{"formula": "BaSrNiF6", "sg": "P3m1", "xc": "GGA-PBEsol", "G_Hill [GPa]": 32.27, "E_Hill [GPa]": 85.61, "highest Γ-point phonon frequency of the simulation cell [cm-1]": 469.6, "maximum site-projected spin moment [μ_B]": 1.656, "Hill-averaged Poisson ratio": 0.326, "isotropic aggregate VP [km/s]": 4.755}
{"formula": "BaAg4Zn4", "sg": "I4/m", "xc": "GGA-PBEsol", "remark": "without LO-TO splitting", "top zone-centre optical mode [cm-1]": 223}
{"formula": "FeNi7", "sg": "I4/mmm", "case": "neutral Ni vacancy (next to 12 Ni), 32-atom cell, Ni-rich", "xc": "PET-OMat-S (machine-learned potential)", "ΔEf [eV]": 1.56}
{"formula": "RhCo", "sg": "P2/m", "xc": "PET-OMat-S (machine-learned potential)", "incompressibility [GPa]": 103}
{"formula": "CaHCl2", "sg": "P-1", "case": "Br at the Cl position (site 1 of 2), 1 in 20", "xc": "HSE", "cell parameter a [Å]": 4.139, "lattice constant b [Å]": 7.172, "unit-cell parameter c [Å]": 9.304, "average distance from the dopant site to its 3 nearest neighbors [Å]": 2.914, "change in cell volume per atom [%]": 1.110}
{"formula": "BaRhPdBi2", "sg": "P21/m", "xc": "SevenNet-0 (machine-learned potential)", "G_Hill [GPa]": 16.52, "E_Hill [GPa]": 46.00, "Hill-averaged Poisson ratio": 0.392, "isotropic aggregate VP [km/s]": 3.114, "transverse elastic wave velocity in the polycrystal [km/s]": 1.311, "θD^el [K]": 148.2}
{"formula": "Rb3LuF6", "sg": "C2/m", "case": "O at the F position (3-fold site), 1 in 18", "xc": "r²SCAN+D3(BJ)-ATM", "calculated E_LUMO − E_HOMO [eV]": 1.838}
{"formula": "Sc3Cu2AgSe6", "sg": "P-31m", "xc": "TASK", "conduction-band effective mass [m₀]": 0.51}
{"formula": "VPd3", "sg": "P6_3/mmc", "case": "In at the Pd position, 1 in 18", "xc": "PBEsol+DMFT", "largest persistent d-electron local moment in the paramagnet [μ_B]": 1.878, "largest instantaneous d-electron local moment [μ_B]": 2.550}
{"formula": "Mo6IrPt", "sg": "Pm-3", "case": "Au substituting for Ir, 1 in 4", "xc": "GGA-PBEsol", "substitution energy E_sub [eV]": 0.82}
{"formula": "Mg4Pt2Ag", "sg": "R-3m", "case": "(10-11) surface, 11.5 Å film", "xc": "LDA+SOC", "remark": "doubtful", "near-Fermi-level density of states (DOS, window half-width ≈ 0.2 eV) [states/eV per atom]": 0.358}
{"formula": "MgY4Zn2Al", "sg": "R-3m", "case": "(10-10) surface plane, 4.4 Å film", "xc": "HSE", "remark": "doubtful: it includes the strain energy of another functional's geometry", "surface energy σ [J/m^2]": 1.19}